At the DD-PBE0 on HSE06 geometries level, a substitutional Nb dopant in diamond cubic elemental silicon [Fd-3m] (charge -1, spin 1, about Td symmetry, nucleus: Si with 4 Si at 2.34 to 2.36 Å, 3.89 Å from the atom with the most spin, mean of 12 alike) shows a net spin on the atom (in its Voronoi cell) of 0.016 electrons.